| formula | space group | case | method | result |
|---|---|---|---|---|
| Ru2ZnB | P-6m2 | spin-orbit: if heavy | DFT (r2SCAN) | phonon-limited resistivity along the most conductive direction at 300 K 12.67 μΩ-cm; resistivity anisotropy ρ_max/ρ_min 2.41; phonon-limited resistivity at 77 K from the Ziman formula (r2SCAN, including any spin-orbit correction) 1.81 μΩ-cm; (1/ρ)(dρ/dT) of the phonon-limited resistivity at 300 K in r2SCAN with any SOC correction 0.394 % per K; r2SCAN Drude scattering time τ of electrons at 300 K, including any SOC correction 10.0 fs; plasma frequency (r2SCAN, with any SOC correction) 5.57 eV |
| hexagonal SnGa2In6Ni9 | #191 | - | DFT (r2SCAN) | phonon-limited resistivity along the most conductive direction at 300 K 3.49 μΩ-cm; resistivity anisotropy ρ_max/ρ_min 7.02; ρph(77 K) from Ziman's formula with r2SCAN 1.24 μΩ-cm; temperature coefficient of resistivity (TCR) due to electron-phonon scattering at 300 K, calculated with r2SCAN 0.363 % per K; electron transport lifetime τtr at 300 K (Drude model, r2SCAN) 23.4 fs; unscreened plasma frequency ωp from the r²SCAN functional 5.07 eV |
| rock-salt HfC | Fm-3m | - | DFT-PBEsol | phonon-limited resistivity along the most conductive direction at 300 K 13.35 μΩ-cm; resistivity anisotropy ρ_max/ρ_min 1.00; phonon-limited electrical resistivity at 77 K from the Ziman formula 1.00 μΩ-cm; phonon-limited TCR at 300 K 0.513 % per K; Drude scattering time τ at 300 K 29.1 fs; ħω_p (PBEsol) 3.55 eV |
| NiCu3Zn2 | P4/mmm | - | DFT-PBEsol | phonon-limited resistivity along the most conductive direction at 300 K 2.75 μΩ-cm; resistivity anisotropy ρ_max/ρ_min 1.37; phonon-limited electrical resistivity at 77 K from the Ziman formula 0.51 μΩ-cm; phonon-limited TCR at 300 K 0.362 % per K; Drude scattering time τ at 300 K 27.0 fs; ħω_p (PBEsol) 7.35 eV |
| hexagonal Zn3Li | #194 | - | DFT (r2SCAN) | phonon-limited resistivity along the most conductive direction at 300 K 6.66 μΩ-cm; resistivity anisotropy ρ_max/ρ_min 1.02; ρph(77 K) from Ziman's formula with r2SCAN 1.09 μΩ-cm; temperature coefficient of resistivity (TCR) due to electron-phonon scattering at 300 K, calculated with r2SCAN 0.367 % per K; electron transport lifetime τtr at 300 K (Drude model, r2SCAN) 12.3 fs; unscreened plasma frequency ωp from the r²SCAN functional 7.71 eV |
| hexagonal Ga2Rh3Ca | #191 | - | DFT (r2SCAN) | phonon-limited resistivity along the most conductive direction at 300 K 8.35 μΩ-cm; resistivity anisotropy ρ_max/ρ_min 8.73; ρph(77 K) from Ziman's formula with r2SCAN 4.22 μΩ-cm; temperature coefficient of resistivity (TCR) due to electron-phonon scattering at 300 K, calculated with r2SCAN 0.346 % per K; electron transport lifetime τtr at 300 K (Drude model, r2SCAN) 8.5 fs; unscreened plasma frequency ωp from the r²SCAN functional 5.32 eV |
| orthorhombic Zr3GeO | #63 | - | DFT (r2SCAN) | phonon-limited resistivity along the most conductive direction at 300 K 29.34 μΩ-cm |
| HoIr3B2 | P6/mmm | - | DFT (r2SCAN) | phonon-limited resistivity along the most conductive direction at 300 K 30.40 μΩ-cm |
| trigonal Sc3B3N | #164 | - | DFT-PBEsol | phonon-limited resistivity along the most conductive direction at 300 K 11.19 μΩ-cm; resistivity anisotropy ρ_max/ρ_min 9.42; phonon-limited electrical resistivity at 77 K from the Ziman formula 0.47 μΩ-cm; phonon-limited TCR at 300 K 0.530 % per K; Drude scattering time τ at 300 K 24.0 fs; ħω_p (PBEsol) 3.58 eV |
| tetragonal BaNa2O | #129 | - | DFT (r2SCAN) | phonon-limited resistivity along the most conductive direction at 300 K 6.87 μΩ-cm; resistivity anisotropy ρ_max/ρ_min 22.72; ρph(77 K) from Ziman's formula with r2SCAN 1.89 μΩ-cm; temperature coefficient of resistivity (TCR) due to electron-phonon scattering at 300 K, calculated with r2SCAN 0.353 % per K; electron transport lifetime τtr at 300 K (Drude model, r2SCAN) 35.2 fs; unscreened plasma frequency ωp from the r²SCAN functional 3.71 eV |
| rhombohedral YSr2N2 | #166 | - | DFT (r2SCAN) | phonon-limited resistivity along the most conductive direction at 300 K 3.99 μΩ-cm |
| trigonal Be2NbC2 | #164 | - | DFT (r2SCAN) | phonon-limited resistivity along the most conductive direction at 300 K 23.65 μΩ-cm; resistivity anisotropy ρ_max/ρ_min 1.28; ρph(77 K) from Ziman's formula with r2SCAN 3.03 μΩ-cm; temperature coefficient of resistivity (TCR) due to electron-phonon scattering at 300 K, calculated with r2SCAN 0.420 % per K; electron transport lifetime τtr at 300 K (Drude model, r2SCAN) 6.1 fs; unscreened plasma frequency ωp from the r²SCAN functional 5.59 eV |